- Pb3SrNb2O9 (#164): BLYP (remark: doubtful) directionally averaged hole effective mass (harmonic mean) 2.748 m_0
- Ge4SSe7 (#5), (010) in-plane biaxial strain of +1.5%: r²SCAN+D3(BJ) (remark: doubtful) directionally averaged hole effective mass (harmonic mean) 0.550 m_0
- Zn2InAl3O8 (#166), under 12 GPa pressure: r²SCAN+D3(BJ) directionally averaged hole effective mass (harmonic mean) 1.744 m_0
- titanium(IV) oxide-II (#60), under 6 GPa pressure: PW91 directionally averaged hole effective mass (harmonic mean) 1.083 m_0 [expt.: TiO2 (anatase, I41/amd) at ambient pressure: hole mass = 0.8 m_e (298 K)]